Computed values

r2SCAN+rVV10 run on ordered HgSn₀.₅Ge₀.₅P₂ (I4̄) finished: volume = 24 Å³ per atom
PBEsol run on HfO2 (P42/nmc) finished: lowest optical phonon at the zone centre (negative if imaginary) = 101.4 cm⁻¹
r2SCAN+SOC run on Ta₃In (Pm3̄n) finished: formation energy = 0.1 eV per atom
r2SCAN run on Hf₆Ga₂C (P4/mmm), fixed Ti₆Ga₂C cell finished: density of states within about 0.2 eV of the Fermi level = 0.564 states/eV per atom
PBEsol+U run on ordered Hg₀.₂₅Zn₀.₇₅Te (P3m1) finished: volume = 29 Å³ per atom
mBEEF run on NbCrC2 (P4/mmm) finished: volume = 10 Å³ per atom
PBEsol run on Ag₂ZnSiS₄ (Pmn2₁), under biaxial strain of +1% in the (001) plane (remark: doubtful) finished: static dielectric constant = 9
vdW-DF-cx run on kagome iron germanide finished: formation energy = -0.1 eV per atom
BEEF-vdW run on Sc₃In₂GaN₆ (Amm2) finished: calculated band gap = 0.8 eV
rVV10 run on ordered W₀.₂₅Mo₀.₇₅Se₂ (P6̄m2), -0.75% axial strain in the [112̄0] direction (remark: without LO-TO splitting) finished: highest zone-center phonon = 331 cm⁻¹
GW (G0W0@HSE06) run on half-Heusler ZrCoSb finished: calculated band gap = 1.5 eV
r2SCAN+SOC run on ZrTiAs (I4/mmm) finished: density of states within about 0.2 eV of the Fermi level = 0.495 states/eV per atom
r2SCAN+rVV10 run on LaAgMoWO8 (I-4) finished: electron effective mass = 2.12 electron masses
PBEsol run on Na₂NiO₂ (P3̄m1) finished: shear modulus (Hill average) = 9.85 GPa, Young's modulus (Hill average) = 27.32 GPa, elastic constant C11 = 97.66 GPa, elastic constant C12 = 61.02 GPa, elastic constant C13 = 7.80 GPa, elastic constant C33 = 52.95 GPa
PET-OMat-S (machine-learned potential) run on MgZnSi2As4 (I-4) finished: volume = 23 Å³ per atom
r2SCAN run on K₂PF₅ (I4mm) finished: static dielectric constant = 7
r2SCAN run on AgCuAsO₄ (I4̄), shear strain of +1.5% between the [100] and [001] directions (remark: without LO-TO splitting) finished: highest zone-center phonon = 790 cm⁻¹
MN15-L run on antiperovskite La₃InO, +2.25% axial strain in the [110] direction finished: density of states within about 0.2 eV of the Fermi level = 0.583 states/eV per atom
SCAN0 run on Cd2ZnS2Te (Imm2) finished: calculated band gap = 2.2 eV
BEEF-vdW run on InGaTe₂S (Cm) (remark: doubtful: the gap is so narrow that the bands may be inverted) finished: hole mass (harmonic mean over directions) = 0.425 m_e
PBEsol run on Pb₃CdS₂Se₂ (R3m), -1.5% axial strain in the [112̄0] direction (remark: without LO-TO splitting) finished: highest zone-center phonon = 231 cm⁻¹
PET-MAD-S 1.6 (machine-learned potential) run on KAgH₂F₄ (I422) finished: lowest optical phonon at the zone centre (negative if imaginary) = 53.83 cm⁻¹
HSE06 run on PdPtNi₂GeSi (P4mm), -2.4% axial strain in the [110] direction finished: calculated band gap = 0.0 eV
PBEsol run on MgLaPdAg (R3m) finished: bulk modulus = 67 GPa
r2SCAN run on Ba₃TiSn₂O₉ (P3̄m1) finished: volume = 14 Å³ per atom
PBEsol run on ScNbMoGa (P4mm), +0.5% biaxial strain in the (110) plane finished: lowest optical phonon at the zone centre (negative if imaginary) = 121.2 cm⁻¹
M06-HF run on ordered In₀.₈₇₅Al₀.₁₂₅P (F4̄3m), fixed In₇AlAs₈ cell finished: calculated smallest direct gap = 5.264 eV
SevenNet-0 (machine-learned potential) run on ScWF₆ (Fm3̄m) finished: lowest optical phonon at the zone centre (negative if imaginary) = -38.58 cm⁻¹
HISS+SOC run on AlAsSiSe (P3m1) finished: calculated smallest direct gap = 2.863 eV
HSE06 run on TaGeP (P4/nmm) finished: density of states within about 0.2 eV of the Fermi level = 0.141 states/eV per atom
PBEsol run on MgSnPAs (Cc) (remark: doubtful) finished: mean electronic relative permittivity = 10.60, long-wavelength refractive index (mean over directions) = 3.256
HSE06 run on TaPt₅ (C2/m) finished: density of states within about 0.2 eV of the Fermi level = 0.430 states/eV per atom